Calculated properties

Lu4AsS3 in I4/mmm by DFT (r2SCAN) → interband ε$_{2}$ at 3 eV 2.6, interband ε$_{2}$ at 5 eV 4.8
Rb$_{2}$CuCl$_{4}$ (rubidium tetrachlorocuprate) in Cmce by r2SCAN+U+rVV10 → mean local plus induced spin moment per Cu atom 1 μ_B
AgAu$_{2}$Te$_{4}$ in I4$_{1}$/a by r2SCAN+rVV10 → product of resistivity and electron mean free path along the least favourable axis 120 ×10⁻¹⁶ Ω m²
Ba2Zn3Al5 in Ibam by DFT (r2SCAN) → heat of formation -0.27 eV/atom
chalcopyrite lithium aluminum telluride by r2SCAN+rVV10 → band gap pressure coefficient -71.7 meV/GPa, computed band gap volume deformation potential 2.28 eV, computed change in the smallest direct energy gap per unit volumetric strain 2.28 eV, bulk modulus (K) 31.8 GPa
Ti$_{2}$Co$_{2}$Zn in P4/mbm by DFT (r2SCAN) → modulus of rigidity (G) 56.3 GPa, Young's modulus of elasticity 149 GPa, Poisson's ratio σ 0.33, density ρ 6.88 g/cm3, bulk modulus (K) 142 GPa, universal anisotropy index A^U 0.12
PbB$_{2}$S$_{4}$ in P2$_{1}$/c by DFT (r2SCAN) → computed band gap 2.25 eV
Pd$_{13}$Te$_{3}$ in Fd-3m by DFT (r2SCAN) → modulus of rigidity (G) 24.1 GPa, Young's modulus of elasticity 68.5 GPa, Poisson's ratio σ 0.42, density ρ 11.2 g/cm3, bulk modulus (K) 148 GPa, universal anisotropy index A^U 19
C$_{18}$H$_{12}$FeN$_{5}$O$_{3}$ in P2$_{1}$ by r2SCAN+rVV10 → magnetic moment at the Fe site 0.93 μ_B
C13H8N2OTe in C2 by r2SCAN+rVV10 → heat of formation 0.04 eV/atom
Na$_{2}$Y$_{2}$HfS$_{6}$ in C2/m by DFT (r2SCAN) → r2SCAN band gap without spin-orbit coupling 2.40 eV
Pd5PtSn2 in Pbam by DFT (r2SCAN) → product of resistivity and electron mean free path along the least favourable axis 76.1 ×10⁻¹⁶ Ω m²
NaCaNpCl$_{6}$ in P-31c by r2SCAN+rVV10 → heat of formation -2.47 eV/atom
Au$_{6}$ZnAl in P-6m2 by DFT (r2SCAN) → lightness in the CIE L*a*b* color space 88, a* value 2, yellowness (b*) 27, C*$_{ab}$ 27
Ba$_{2}$PdCu$_{3}$Sb$_{4}$ in P-4m2 by DFT (r2SCAN) → Ba 5p electron count per atom (filled states) 6.0, centre of gravity of the occupied Ba 5p states with respect to the Fermi energy -13.56 eV, Pd 4d electron count per atom (filled states) 9.4, centre of gravity of the occupied Pd 4d states with respect to the Fermi energy -2.94 eV, Cu 3d electron count per atom (filled states) 9.8, centre of gravity of the occupied Cu 3d states with respect to the Fermi energy -3.07 eV
NbF5 in C2/m by r2SCAN+rVV10 → heat of formation -3.36 eV/atom [observed: formation enthalpy = -1813.8 kJ/mol (298 K)]
Nb$_{4}$CoSi in P4/mcc by DFT (r2SCAN) → interband ε$_{2}$ at 3 eV 20, interband ε$_{2}$ at 5 eV 11
Hf$_{2}$Ir$_{3}$Sn$_{2}$ in R3m by DFT (r2SCAN) → N(E$_{F}$) including spin-orbit coupling 0.56 per eV per atom
ScZr$_{2}$B$_{6}$ in P6/mmm by DFT (r2SCAN) → average Bader volume per Sc atom 9.2 Å3, average Bader volume per Zr atom 12.0 Å3, average Bader volume per B atom 9.8 Å3
CaNp(PO$_{4}$)$_{2}$ in C2 by r2SCAN+U → average Bader volume per Ca atom 12.2 Å3, average Bader volume per Np atom 16.0 Å3, average Bader volume per P atom 2.8 Å3, average Bader volume per O atom 14.9 Å3
Sc$_{3}$Ru$_{3}$Ge$_{2}$P in P-62m by DFT (r2SCAN) → mean imaginary dielectric constant ε₂ due to interband transitions at wavelengths of 800 to 2500 nm 11
tetragonal B2 Fe2 Ho1 in I4/mmm by DFT (r2SCAN) → R(450 nm) 47 %, R(550 nm) 50 %, R(633 nm) 49 %, R(650 nm) 49 %
KCuRhBr$_{6}$ in C2 by r2SCAN+rVV10 shifted to the HSE06 gap → long-wavelength refractive index 2.12, electronic contribution to the dielectric constant 4.49, refractive index at 589 nm 2.24, optical anisotropy Δn in the long-wavelength limit 0.176, 589 nm birefringence 0.386, direct absorption onset at α = 1 μm⁻¹ 1.84 eV
C$_{11}$H$_{6}$ClN$_{4}$O$_{3}$Re in P-1 by r2SCAN+rVV10 shifted to the HSE06 gap → RI at 589 nm (vibration direction 23° from b) 1.86, refractive index at 589 nm for light polarized at 31° to a 2.49, principal refractive index at 589 nm (axis inclined 11° to c) 2.56
Zr$_{2}$Ti$_{3}$S$_{2}$ in C2/m by DFT (r2SCAN) → EFG V$_{zz}$ (Zr) -8.36 ×10²¹ V/m², η$_{Q}$(Zr) 0.33, absolute value of the nuclear quadrupole coupling constant of zirconium 35.6 MHz, highest zero-field quadrupole resonance frequency of the Zr nuclei 10.5 MHz, EFG V$_{zz}$ (S) 1.94 ×10²¹ V/m², η$_{Q}$(S) 0.64
SrZn$_{13}$ in Fm-3c by DFT (r2SCAN) → Drude plasma frequency 3.62 eV, Fermi velocity v$_{F}$ (rms) 7.06 ×10⁵ m/s, product of electrical resistivity ρ and carrier mean free path λ 29.3 ×10⁻¹⁶ Ω m²
C$_{3}$H$_{6}$N$_{4}$O in P2$_{1}$/c by r2SCAN + SOC → spin splitting of the valence band 0.00 meV, spin-splitting coefficient α$_{VB}$ 0.00 eV Å, SOC-induced conduction-band spin splitting 0.00 meV, CB spin-splitting coefficient α 0.00 eV Å
La$_{3}$Ni$_{2}$Ge$_{4}$ in C2/m by DFT (r2SCAN) → C44 46.4 GPa, C55 51.1 GPa, C66 46.9 GPa, C15 -9.4 GPa, C25 -10.0 GPa, C35 -11.9 GPa
Hf$_{3}$ZrPd$_{2}$ in P4mm by DFT (r2SCAN) → incompressibility 140 GPa
C14H20N2O4 in C2/c by r2SCAN+rVV10 → N 2p electron count per atom (filled states) 3.7, occupied N 2p band center relative to the valence band maximum -6.08 eV
Ba$_{3}$PbO$_{4}$ in C2/m by r2SCAN shifted to the HSE06 gap → long-wavelength refractive index 2.10, electronic contribution to the dielectric constant 4.39, refractive index at 589 nm 2.18, optical anisotropy Δn in the long-wavelength limit 0.027, 589 nm birefringence 0.032, Abbe's number 18
Cs$_{2}$NiAtO$_{6}$ in C2/m by r2SCAN+U → distance to the convex hull 142 meV/atom, density ρ 5.39 g/cm3, E$_{form}$ (SOC) -0.880 eV/atom